Computed values

1. LaH₂I (R3̄m, rhombohedral): MGGAC conduction-band effective mass 1.85 m0
2. Ti₃SiO₈ (P3m1, trigonal): DFT-HSE06 conduction-band effective mass 1.23 m0
3. CsBr2F (P4/mmm): DFT (LDA) conduction-band effective mass 0.38 m0
4. AlGaSSe₂ (Cc, monoclinic): MS1 conduction-band effective mass 0.30 m0
5. yttrium monoaluminate (Pmc2₁, orthorhombic): DFT-r2SCAN (remark: doubtful) conduction-band effective mass 0.89 m0
6. Al₂InP₂Sb (I4̄m2, tetragonal): DFT (LDA) conduction-band effective mass 0.15 m0
7. arsenious oxide (C2, monoclinic), nanosheet, 2-layer stack: BEEF-vdW conduction-band effective mass 2.36 m0
8. alpha-ZrI2 (P21/m), sheet, 1 layer: r2SCAN+D3(BJ) conduction-band effective mass 0.61 m0